Computed values

Within PET-OMat-S (machine-learned potential), LiRh2As (space group Fm-3m) (at 6 GPa) is found to have a min. optical phonon freq. at Γ (imag. as negative) of 186.5 cm-1.

A sheet of WMoS4 (-1% uniaxial strain in its plane, at right angles to a shortest lattice vector) was studied in GFN1-xTB (tight binding), where its theoretical bandgap energy equals 1.78 eV.

CrAgS2O8 (space group C2/m) was studied in PBE+U, where its net magnetic moment μ equals 0.25 μ_B/atom.

Within r2SCAN, magnesium selenide (space group P63mc) (at the lattice parameters of MgS) is found to have a direction-averaged hole mass m_h (harmonic mean) of 0.630 mₑ.

TaNbN2 (space group Amm2) (Amm2 order with 42% unlike pairs) was studied in PET-OMAD-S (machine-learned potential), where its total energy minus that of the Amm2 configuration in which 58% of pairs are unlike equals 0.098 meV per atom.

An isolated sheet of plumbous oxide was studied in HSE06, where its E_vac − E_CBM equals 1.73 eV.

In3As2Sb (space group P3m1) was studied in PBE, where its atomic volume equals 31.9 A^3/atom.

Within PBE, Al3Ni9C (space group P4/mmm) is found to have a density of 7.121 g/cm3, an average distance from each atom to its closest neighbor of 2.238 Å, a cell length a of 3.708 Å, a unit cell dimension c of 10.54 Å and a mean distance d_avg of the 12 nearest atoms from the Al site of 2.578 Å.